Simulation summary

Ca₂Rh₅Ga₂Si [#127] by r2SCAN meta-GGA → interband part of Im ε(ω) at a photon energy of 0.5 eV 46, interband part of Im ε(ω) at a photon energy of 0.75 eV 41, interband part of Im ε(ω) at a photon energy of 1 eV 29, interband part of Im ε(ω) at a photon energy of 1.25 eV 21, interband part of Im ε(ω) at a photon energy of 1.5 eV 19, interband part of Im ε(ω) at a photon energy of 2 eV 16
Ti6Sb2S [P-62m] by r2SCAN meta-GGA → interband part of Im ε(ω) at a photon energy of 0.5 eV 65, interband part of Im ε(ω) at a photon energy of 0.75 eV 41, interband part of Im ε(ω) at a photon energy of 1 eV 33, interband part of Im ε(ω) at a photon energy of 1.25 eV 36, interband part of Im ε(ω) at a photon energy of 1.5 eV 39, interband part of Im ε(ω) at a photon energy of 2 eV 20
PtGeBi [#198] by r2SCAN meta-GGA → interband part of Im ε(ω) at a photon energy of 0.5 eV 162, interband part of Im ε(ω) at a photon energy of 0.75 eV 75, interband part of Im ε(ω) at a photon energy of 1 eV 42, interband part of Im ε(ω) at a photon energy of 1.25 eV 35, interband part of Im ε(ω) at a photon energy of 1.5 eV 30, interband part of Im ε(ω) at a photon energy of 2 eV 27
Hf₆ZnGa [#123] by r2SCAN meta-GGA → interband part of Im ε(ω) at a photon energy of 0.5 eV 63, interband part of Im ε(ω) at a photon energy of 0.75 eV 48, interband part of Im ε(ω) at a photon energy of 1 eV 55, interband part of Im ε(ω) at a photon energy of 1.25 eV 44, interband part of Im ε(ω) at a photon energy of 1.5 eV 36, interband part of Im ε(ω) at a photon energy of 2 eV 27